Calculated properties

We ran HSE06-D3(BJ)//r2SCAN+rVV10 on the reaction Hf* + 4 F* + SiI4(g) → Hf vacancy + HfF3I(g) + SiFI3(g) at a top Hf atom (originally bonded to 5 F and 1 O) on amorphous HfO2 with 6.7 F per nm² (1.19 nm² cell) (remark: r2SCAN+rVV10 missed its lab check on which materials etch; one patch of a glass that a learned potential made; the surface is metastable, as it has a lower form) and found that its overall reaction energy, normalised to the number of atoms removed is 3.83 eV.